1. Zn5Hf3 [R-3m, #166]: r²SCAN enthalpy of formation -0.25 eV/atom
2. ZnCl2 [P-3m1]: r²SCAN+rVV10 rigidity modulus 14 GPa, Young's modulus 36 GPa
3. WTa7 [Im-3m, #229]: r²SCAN+rVV10 enthalpy of formation -0.01 eV/atom
4. LiAgMg2PdP2O12S (110) [C2/c, #15], slab: large: the study of adsorption in HSE06+D4 (starting from r²SCAN+rVV10's structures) E_ads of CO (HSE06+D4) -1.08 eV
5. Hf3Si2 [P4/mbm, #127]: r²SCAN magnetic moment per atom 0.00 μ_B/atom
6. VBi3O7 [P-1, #2]: HSE calculated minimum vertical gap between the valence and conduction bands 3.84 eV, calculated band-gap energy (incl. SOC) 3.62 eV
7. AuTi (001) [P4/nmm, #129], slab: large: r²SCAN F adsorption energy (r2SCAN) 0.19 eV
8. Ge4SiS6 [Cc, #9]: r²SCAN+D4 calculated electronic band gap 1.78 eV
9. Ho3Ga8 [Immm], (107) surface: r²SCAN workfunction 4.19 eV
10. Sn3Mn [P-1, #2]: r²SCAN (remark: the magnetic order is undecided) magnetic moment per atom 0.00 μ_B/atom
11. LaCuZn [Pnma], (101) surface: r²SCAN (remark: on (101), next to Cu, La and Zn) r2SCAN activation energy for dissociation of adsorbed N2 0.59 eV, transition-state energy ETS for dissociative adsorption of N2 (r²SCAN) -0.40 eV, r2SCAN final-state (FS) energy of N2 split into neighbouring adsorbates -2.55 eV
12. Mo3N5 (023) [Cmcm, #63]: r²SCAN+rVV10 workfunction 4.93 eV